Computed values

Task: estimate the DFT (PBEsol) result for NiRhMo2 (P4/mmm, no. 123).
Answer: E_form -0.1 eV atom⁻¹

Task: estimate the DFT-LDA result for Cu3CaSi2 (P6/mmm, no. 191) (remark: doubtful: it includes the strain energy of another functional's geometry).
Answer: E_form -0.3 eV atom⁻¹

Q: What does r2SCAN meta-GGA give for WGd2O6 (I-42m, no. 121)?
A: The E_form is -3.2 eV atom⁻¹.
Measurements on WGd2O6 (C2/c) find a formation enthalpy of -2824 kJ/mol.

Task: estimate the DFT (PBEsol) result for WNbB2 (P1, no. 1) (P1 site ordering, fraction of unlike pairs = 55%) (remark: doubtful: it relaxed to a cell whose proportions differ from the given one's by over 8%).
Answer: E_form -0.7 eV atom⁻¹

Q: What does DFT-LDA give for In6PSb5 (Pmmm, no. 47) (remark: doubtful: it includes the strain energy of another functional's geometry)?
A: The E_form is 0.1 eV atom⁻¹.

Q: What does HSE06 hybrid DFT give for CdSb2 (Pa-3) (remark: doubtful: it includes the strain energy of another functional's geometry)?
A: The E_form is 0.2 eV atom⁻¹.

Q: What does r2SCAN meta-GGA give for AlInSe2 (I-42d, no. 122)?
A: The E_form is -0.7 eV atom⁻¹.

Q: What does DFT (PBEsol) give for HgSn2Pb2Te5 (P1, no. 1)?
A: The E_form is -0.3 eV atom⁻¹.